According to transition-state theory on HSE06//r2SCAN+rVV10, a single H adatom on bare rutile TiO2(110) (remark: the same calculation in r2SCAN+rVV10 missed its lab check on barriers; the program warned about an electronic state; may depend on the cell and k-mesh; depends on the slab's thickness; the prefactor is assumed, and may be tenfold off) has a rate per path of hopping in the second easiest direction (25 °C) of 5.3e-26 s⁻¹, a rate per path of hopping in the second easiest direction (100 °C) of 3e-18 s⁻¹, a rate per path of hopping in the second easiest direction (250 °C) of 2.2e-09 s⁻¹ and a rate per path of hopping in the second easiest direction (400 °C) of 0.00019 s⁻¹.
At the r2SCAN on r2SCAN+rVV10 geometries level, an O atom (in a molecule with no bond to the surface; bonded to C; accepting 2 H bonds from O) of intact adsorbed MeCHO on (101) face of alpha-cristobalite SiO2 carrying 4.9 hydroxyls per square nanometre as single silanols (surface coverage 0.61 nm⁻²) (remark: at best metastable, as a reacted form is lower; less sure, as electrons probably drifted into a level that the hole pulls down) shows a Bader charge of O (with the core hole, counting its charge) of -0.69 e and an adsorbate's gain of Bader electrons with the core hole (which overstates the charge transfer) of 0.15.
At the r2SCAN level, F at the Σ7 (321)[-111] STGB of bcc Mo (one segregated atom for every 0.93 nm² of boundary) (remark: not checked against measurements) shows a free-surface segregation energy from a substitutional site in bulk Mo (negative if bound) (solute at its most stable site on either fracture surface) of -5.96 eV.
According to ωB97X-D3(BJ), gaseous Pt(CO)3(PH3)⁺ (doublet, cation of: tricarbonyl(phosphine)platinum) has a Hirshfeld charge on the Pt atom of 0.28 e, a least positive Hirshfeld charge on one carbonyl ligand of 0.11 e, a most positive Hirshfeld charge on one carbonyl ligand of 0.13 e, a Hirshfeld charge on the phosphine ligand of 0.38 e, a Hirshfeld spin population on the Pt atom of 0.45 and a lowest Hirshfeld spin population on one carbonyl ligand of 0.13.
According to rev-vdW-DF2, the surface reaction CH3CH2C(O)CHCCHCHCH* + O* ⟶ CH3CHC(O)CHCCHCHCH* + OH* on the Ru(0001) slab (remark: this method missed its lab check; the barrier may be too low, as DFT didn't follow the whole path) has an activation barrier from the separately adsorbed reactants of 1.11 eV.
At the LAK + Boltzmann transport with a constant relaxation time level, Nb2PdS6 (C2/m) (structure optimized with r2SCAN, axes chosen so that a > c > b) (remark: the same calculation in r2SCAN missed its lab check on Hall coefficients for a constant mean free path; without dispersion, so weakly bound layers or chains may lie too far apart; its Fermi surface is small, so slight doping could change this greatly; it has a gap, or nearly one, in some functional, so may be no metal; the mean Hall coefficient's sign depends on the scattering that is assumed; so anisotropic that a polycrystal's value can lie far from the mean; numerically unsure, as it hardly conducts in one direction) shows an ordinary weak-field Hall coefficient at 295 K (negative if electron-like) (averaged over directions) of 260 ×10⁻¹⁰ m³/C.
At the rev-vdW-DF2 level, the reaction C2H4* + O* → CH2CH* + OH* on Cu(111) (remark: this method missed its lab check) shows an activation barrier from the separately adsorbed reactants of 1.00 eV.
At the HISS level, an O vacancy with added SH near the a-HfO2/a-In2O3 interface (within non-crystalline In2O3, 0.6 Å from interface no. 1) (remark: one site in one model; a lower structure may be missing; the passivant doesn't stay bonded at the defect; includes a wider rearrangement of the stack; not checked against measurements) shows a binding energy (positive if bound) relative to a free SH radical (Fermi level at the VBM of amorphous In2O3) of 4.48 eV and a binding energy (positive if bound) relative to a free SH radical (Fermi level at mid-gap of amorphous In2O3) of 3.00 eV.
According to HSE06-D3(BJ)//r2SCAN+rVV10, the reaction O-H* + Hf(NO3)4 → O-Hf(NO3)3* + HNO3 on amorphous MoO3 with 4.1 OH per nm² (a model of molybdenum's native oxide) (1.46 nm² cell) (remark: r2SCAN+rVV10 missed its lab check on barriers; one patch of a glass that a learned potential made) has an activation barrier (from the adsorbed state) of 0.54 eV and a transition-state energy (relative to the separated reactants) of -0.34 eV.
At the PBEsol ΔSCF on r2SCAN+rVV10 geometries level, a surface F atom (bonded to Al, and to Al of the adsorbate; level with the adsorbate-free surface's top heavy atom; one of 2 alike) beside reacted AlCl3 (split into AlCl2 (on Al and F) and Cl (on Al)) on AlN(0001), with three F for every four top Al atoms (coverage 1.00 per nm²) (remark: its lab check passed, but had no case like this; the slab has an unscreened polarization field; the slab's own field lowers the top's lines by roughly 0.55 eV against the substrate's; other products may be lower) shows a core-level F 1s binding energy (from the vacuum level of the adsorbate-free surface, calibrated to one measured line) of 693.59 eV.
According to ωB97M-V//ωB97X-D3(BJ), the gas-phase dissociative ionization e⁻ + Ge(allyl)Me3 → GeMe3 + allyl⁺ + 2 e⁻ (remark: not checked against measurements) has a thermochemical threshold energy at 0 K of 10.79 eV.
At the PBEsol on r2SCAN+rVV10 geometries level, perovskite CaTiO3:La,Ga (4 La_Ca + 4 Ga_Ti per 8 f.u.) (P1, one SQS, σij = 0, pseudocubic frame with a ≤ b ≤ c) (remark: not checked against measurements) shows a mean Born effective charge of Ca along a of 2.49 e, a mean Born effective charge of Ca along b of 2.57 e, a mean Born effective charge of Ca along c of 2.73 e, a mean Born effective charge of La along a of 4.23 e, a mean Born effective charge of La along b of 4.11 e and a mean Born effective charge of La along c of 4.19 e.